Calculated properties

When TaSSe (P-6m2) (at 1 GPa) is calculated with DFT-r2SCAN, the density of states within about 0.2 eV of the Fermi level is 0.750 states/eV per atom.
When Pb4 S2 Se1 Te1 (R3m) is calculated with DFT-PBE (remark: doubtful), the hole mass (harmonic mean over directions) is 0.146 m_e.
When ordered Sc0.25Ga0.75N (P-6m2) is calculated with DFT-r2SCAN, the calculated smallest direct gap is 1.274 eV.
When VSn2Se6 (P-3m1) (+3.38% shear strain between [1-100] and [0001]) is calculated with vdW-DF-C09, the calculated band gap is 0.0 eV.
We ran GW (G0W0 from PBE) on tetragonal KNbO3 (+1.5% biaxial strain in the (001) plane) and found that its calculated smallest direct gap is 3.291 eV.
We ran optB88-vdW on As2 B1 Ga5 N4 (P3m1) and found that its volume is 14 Å³/atom.
When Sr2ZrTiO6 (I4/m) (-1.5% biaxial strain in the (110) plane) is calculated with DFT-PBEsol, the calculated band gap is 2.7 eV.
When B2 TaRu (Pm-3m) is calculated with r2SCAN+rVV10 (remark: doubtful: the cell is unstable against strain in DFT), the elastic constant C11 is 124.1 GPa, the elastic constant C12 is 352.4 GPa and the elastic constant C44 is 90.45 GPa.
When GaPSe3 (R-3) is calculated with DFT-HSE06, the calculated band gap is 0.0 eV.
We ran PBEsol+SOC on a freestanding sheet of C1 Hg1 Se1 Si1 (+6% biaxial strain in its plane) and found that its density of states within about 0.2 eV of the Fermi level is 0.343 states/eV per atom.
We ran DFT-PBEsol on GeSi3 (Pmn21) and found that its longest distance from Ge to its first shell of neighbours is 2.402 Å.
We ran PET-OMAD-S (machine-learned potential) on Lu3ZrN4 (Pm-3m) and found that its longitudinal speed of sound in a polycrystal is 6.188 km/s, its transverse speed of sound in a polycrystal is 3.793 km/s and its elastic Debye temperature is 539.1 K.